DFT results

## hexagonal YCuSi (space group P63/mmc)
DFT (PBE) results
formation energy from the elements: -0.69 eV/atom

## KCu3Cd(CN)6 (space group P312)
DFT (r2SCAN) results
formation energy from the elements: 0.16 eV/atom

## rhombohedral FeBr2 (space group R-3m)
r²SCAN+rVV10 results
formation energy from the elements: -0.70 eV/atom
lab value: FeBr2 (P-3m1): formation enthalpy = -248.9 kJ/mol (298.15 K, solution calorimetry)

## triclinic Li2VIO7 (space group P-1)
r²SCAN+U results
formation energy from the elements: -1.55 eV/atom

## FeZrOF5 (space group Pm)
r²SCAN+U results
formation energy from the elements: -3.17 eV/atom

## antiperovskite Co3AlC
DFT (r2SCAN) results
formation energy from the elements: -0.10 eV/atom

## tetragonal ThNi2Sn2 (space group P4/nmm)
DFT (r2SCAN) results
formation energy from the elements: -0.53 eV/atom

## monoclinic SrMgZnN2 (space group P21/c)
HSEsol results
formation energy from the elements: -0.61 eV/atom

## tetragonal La2Pd2Pb (space group P4/mbm)
r²SCAN+rVV10 results
formation energy from the elements: -0.90 eV/atom

## monoclinic Ba2SrTe4 (space group C2/m)
r²SCAN+rVV10 results
formation energy from the elements: -1.67 eV/atom

## TaWOs (space group I4mm)
DFT (r2SCAN) results
formation energy from the elements: -0.02 eV/atom

## cubic Ca8Ge (space group Fm-3m)
DFT (PBE) results
formation energy from the elements: -0.12 eV/atom

## rhombohedral La2MnGeO6 (space group R-3)
r²SCAN+U results
formation energy from the elements: -2.96 eV/atom

## Ag2O (space group P42/mmc)
DFT (PBE) results
formation energy from the elements: 0.02 eV/atom
lab value: Ag2O (Pn-3m): formation enthalpy = -31.1 kJ/mol (298.15 K)

## trigonal Eu8O9Br2 (space group P-3m1)
DFT (PBE) results
formation energy from the elements: -2.73 eV/atom

## cubic Ra2CaMoO6 (space group Fm-3m)
hybrid DFT (HSE06) results
formation energy from the elements: -2.65 eV/atom